Calculated properties

At the HSE06 with spin–orbit coupling level, the InSb0.5P0.5/AlSb heterojunction on a (001) InSb0.5P0.5 substrate shows a CBO (AlSb relative to InSb0.5P0.5) of 0.970 eV, a VBO (InSb0.5P0.5 relative to AlSb) of 0.068 eV and a calculated band gap E_g of InSb0.5P0.5 of 0.432 eV.
According to r2SCAN with spin–orbit coupling, Fe4Al3 (space group I4/mmm) has a magnetic anisotropy constant K of -0.71 MJ/m³ and a MCA energy of -0.099 meV per magnetic atom.
At the DFT (r2SCAN) level, lithium dihydrogen phosphite (space group Pna21) (temp. 300 K) shows an ω at 50% κ_ph accumulation of 58 1/cm.
According to DFT (r2SCAN), weberite-type Dy3TaO7 (space group C2221) has a m*_pol (electron) of 3.8 m0.
At the r2SCAN with spin–orbit coupling level, Fe3Pd3Pt2 (space group Cmmm) shows a μ_orb of Pt (spins ∥ a) of 0.122 Bohr magnetons and a m_orb(Pt) for M ∥ b of 0.107 Bohr magnetons.
At the r2SCAN+rVV10 level, Cr(110) on LiGaO2(100) (β-NaFeO2 structure) (remark: this method failed a lab check: a work of adhesion's change between two substrates) shows an ideal work of separation of 1.72 J m-2, a work of adhesion (capped at twice the metal surface energy) of 1.72 J m-2 and a Young's contact angle of 117 °.
At the r2SCAN with spin–orbit coupling level, holes in ordered Mg0.8Cd0.2S (space group P3m1) shows a Seebeck coefficient S at T = 900 K and doping concentration 1e+18 cm⁻³ of 633 uV/K, a Seebeck coefficient S at T = 900 K and doping concentration 1e+19 cm⁻³ of 435 uV/K, a Seebeck coefficient S at T = 900 K and doping concentration 1e+20 cm⁻³ of 241 uV/K and a Seebeck coefficient S at T = 900 K and doping concentration 1e+21 cm⁻³ of 82 uV/K.
At the r2SCAN with spin–orbit coupling level, Co2NiAl (space group I-4m2) shows a magnetic anisotropy constant K of 1.22 MJ/m³, a MCA energy of 0.12 meV per magnetic atom, an anisotropy field B_a of 3.1 T, a κ (magnetic hardness) of 1.26 and an upper limit of the energy product of 193 kJ/m³.
According to r2SCAN with spin–orbit coupling, ScCrF6 (space group Fm-3m) has a magnetic anisotropy constant K of -0.017 MJ/m³ and a MCA energy of -0.013 meV per magnetic atom.
At the DFT (r2SCAN) level, Ti3IrS6 (space group R-3) shows a V_zz at the Ir nucleus of 1.56 ×10²¹ V/m², an asymmetry parameter of the electric field gradient at Ir of 0.00, an absolute value of eQV_zz/h at the iridium nucleus of 30.8 MHz and a highest Ir NQR frequency of 15.4 MHz.
According to DFT (r2SCAN), the Mössbauer signal from 197Au nuclei in Li2AuSn2 (space group I41/amd) has a gold quadrupole splitting Δ of 0.06 mm/s, a V_zz at the Au nucleus of 0.54 ×10²¹ V/m² and an asymmetry parameter of the electric field gradient at Au of 0.00.
According to DFT (r2SCAN), CaScPt (space group Pnma) has a V_zz at the Pt nucleus of -16.1 ×10²¹ V/m² and an asymmetry parameter of the electric field gradient at Pt of 0.53.
According to r2SCAN with spin–orbit coupling, Ni2Pd3Pt3 (space group Immm) has a μ_orb of Ni (spins ∥ a) of 0.035 Bohr magnetons and a m_orb(Ni) for M ∥ b of 0.036 Bohr magnetons.
According to r2SCAN with HSE06 band edges, a La dopant on a Ba site in BaSr2O3 (space group P-3m1) (defect formation energy minimized over growth conditions) (remark: further charges may be stable) has an energy of formation for net charge +1 with the electron chemical potential at the VBM of -3.65 eV and an energy of formation for net charge 0 with the electron chemical potential at the VBM of 0.49 eV.
According to DD-RSH-CAM, a missing Sb atom in ordered In0.5Al0.5Sb (space group R3m) (on the 3a site, fractional coordinates 0, 0, 0.62) (remark: further charges may be stable) has a (+/0) CTL above the VBM of 0.25 eV, a (+/0) CTL below the CBM of 0.97 eV, a (0/−) CTL above the VBM of 0.42 eV, a (0/−) CTL below the CBM of 0.81 eV, a (−/2−) CTL above the VBM of 1.08 eV and a (−/2−) CTL below the CBM of 0.15 eV.
At the r2SCAN with HSE06 band edges level, Nb on Ti's site in HfTiO4 (space group P-1) shows a classical activation energy for non-radiative capture of a hole by the defect with charge 0 of 4.02 eV.
At the r2SCANh level, beta-Ti3Au (space group Pm-3n) shows a ΔE_f of -0.37 eV per atom.
When Cu2CdGeS4 (Pmn21) is measured, the band gap is 2.05 eV (orthorhombic). At the G₀W₀@PBE level, wurtzite-stannite copper cadmium germanium sulfide (space group Pmn21) (r²SCAN-relaxed geometry) shows a calculated VBM–CBM gap of 1.54 eV.
At the r2SCAN with HSE06 band edges level, S on O's site in WO3 (space group Pbcn) (site 8d at 0.22 0.49 0.01) (remark: further charges may be stable) shows a (4+/0) CTL below the CBM of 0.41 eV.
At the r2SCAN+rVV10 with HSE06 band edges level, an orthorhombic Ba2ZnAs2(010)/cubic PbS(100) stack (remark: this method missed its lab check) shows a CBO (Ba2ZnAs2 relative to PbS) of 1.13 eV.
According to r2SCAN+rVV10, dipotassium hexabromoosmate (space group C2/m) has a V_zz at the Os nucleus of 34.7 ×10²¹ V/m² and an asymmetry parameter of the electric field gradient at Os of 0.10.
According to r2SCAN with spin–orbit coupling, FeNi9Ge2 (space group P4/mmm) has a magnetic anisotropy constant K of -0.061 MJ/m³ and a MCA energy of -0.0084 meV per magnetic atom.
At the r2SCAN with spin–orbit coupling level, Mg2Co5CuB2 (space group Pbam) shows a m_orb(B) for M ∥ b of 0.001 Bohr magnetons and a μ_orb of B (spins ∥ a) of -0.003 Bohr magnetons.
At the r2SCAN with spin–orbit coupling level, Ni3Pt (space group Cmmm) shows a μ_orb of Pt (spins ∥ a) of 0.099 Bohr magnetons.
According to hybrid DFT (HSE06), C on N's site next to O on N's site in beta-Si3N4 (space group P63/m) (remark: the host may rearrange around C_N–O_N(-2)) has a (0/2−) CTL above the VBM of 4.54 eV and a (0/2−) CTL below the CBM of 1.24 eV.
At the r2SCAN with spin–orbit coupling level, MgHf3Co4 (space group R-3m) shows a Mg orbital magnetic moment (spin quantization axis along c) of -0.003 Bohr magnetons and a μ_orb of Mg (spins ∥ a) of -0.003 Bohr magnetons.
At the r2SCAN with spin–orbit coupling level, V5Cr3 (space group P4/mmm) shows a magnetic anisotropy constant K of -0.072 MJ/m³ and a MCA energy of -0.011 meV per magnetic atom.
At the HSE06 with spin–orbit coupling level, Ba2ZnAsN (space group P21/m) shows an intrinsic conductivity per unit relaxation time (σ/τ) at T = 600 K of 5.2e-05 ×10¹⁸ per Ω m s.
According to r2SCAN with spin–orbit coupling, Co5NiPt4 (space group Pmmm) has a m_orb(Ni) for M ∥ b of 0.044 Bohr magnetons.
According to DFT (r2SCAN), the Mössbauer signal from 197Au nuclei in WPd4Au (space group Pmmm) has a gold quadrupole splitting Δ of 0.31 mm/s, a V_zz at the Au nucleus of 2.91 ×10²¹ V/m² and an asymmetry parameter of the electric field gradient at Au of 0.15.
At the DFT (r2SCAN) level, Ca2In3Sn (space group Pmm2) shows a spectral width of the indefinite-permittivity range of 0.00 eV.
According to r2SCAN with spin–orbit coupling, MnAu6In (space group C2/m) has a magnetic anisotropy constant K of 0.067 MJ/m³ and a MCA energy of 0.059 meV per magnetic atom.